Calculated properties

r²SCAN with hybrid band edges predicts that GaN with an amorphous Zr0.9Ba0.1O1.9 overlayer (remark: a learned potential made the glass; this method failed a lab check: barrier for electrons) has a conduction band offset (CBO, Zr0.9Ba0.1O1.9 relative to GaN) of 1.46 eV.